1. CH₂CH₂OH on acac-precovered Mo(110) (2.3 acac/nm²), 1.75 nm² cell, acac: acetylacetonate: rev-vdW-DF2 (remark: this method missed its lab check on clean surfaces; the layer has a lower arrangement that the search missed) ΔEf (vs. CH₄(g), H₂O(g), H₂(g)) 1.28 eV
2. atomic P adsorbed on Cu(111): optB88-vdW//rev-vdW-DF2 (remark: the same calculation in rev-vdW-DF2 missed its lab check) ΔEf [PH₃(g)/H₂(g) reference] -0.44 eV